Calculated properties

We ran HSE06 on r2SCAN geometries on an O atom (bonded to 1 In and 2 Ga; 3.33 Å from the defect) at interstitial H (charge -1; as a hydroxyl; nearest metals Zn at 2.4 Å, Ga at 2.5 Å, In at 2.6 Å, In at 2.7 Å and Zn at 3.0 Å) in amorphous InGaZnO4 generated with a cooling rate of 3 K/ps (remark: such values missed their lab check; a learned potential made the glass; it may ionize in a larger cell; metals trap two of the electrons, and in HSE06 such forms are almost never as stable as charge +1; includes a lasting rearrangement of the glass) and found that its ¹⁷O quadrupolar coupling constant C_Q is 4.96 MHz.